Calculated properties

We ran r2SCAN+rVV10 on monoclinic PdPuI6 (C2/m, #12) and found that its electron effective mass me* at 16° from a is 1.9 m_0, its electron m* at 16° relative to the a–b plane normal is 10 m_0 and its effective mass of electrons along the crystallographic b axis is 24 m_0.
When Ti4Ir5In (P4/mmm) is calculated with r²SCAN, the volume-normalized absorption cross section of a small nanosphere in water (400–700 nm) is 8.4 μm²/μm³ and the volume-normalized absorption cross section of a small nanosphere in water (700–1350 nm) is 6.5 μm²/μm³.
When monoclinic FeAs2O7 (C2, #5) is calculated with r2SCAN+U, the Fe 3d PDOS per atom integrated over occupied states is 5.6, the Fe 3d-band center vs. EF (occupied states) is -5.87 eV, the As 4s PDOS per atom integrated over occupied states is 0.5, the As 4s-band center vs. EF (occupied states) is -9.15 eV, the As 4p PDOS per atom integrated over occupied states is 1.2 and the As 4p-band center vs. EF (occupied states) is -5.11 eV.
When CaAg2Al (Pnma) is calculated with r²SCAN, the average Bader volume per Ca atom is 14.6 Å3, the average Bader volume per Ag atom is 27.6 Å3 and the average Bader volume per Al atom is 14.3 Å3.
We ran r²SCAN on orthorhombic CaPtGa4 (Cmcm, #63) and found that its reflectance at a wavelength of 450 nm is 61 %, its reflectance at a wavelength of 550 nm is 65 %, its reflectance at a wavelength of 633 nm is 66 % and its reflectance at a wavelength of 650 nm is 67 %.
We ran r²SCAN on cubic Ca3MgGa (Pm-3m, #221) and found that its average Bader volume per Ca atom is 18.2 Å3, its average Bader volume per Mg atom is 44.6 Å3 and its average Bader volume per Ga atom is 51.2 Å3.
When PaTa3O10 (Fddd) is calculated with r²SCAN, the distance between the nearest tantalum and oxygen atoms is 1.86 Å and the distance between the nearest protactinium and oxygen atoms is 1.92 Å.
We ran r²SCAN on hexagonal Hf3Ti3Sn (P63/m, #176) and found that its net magnetic moment μ is 0.03 μB/atom.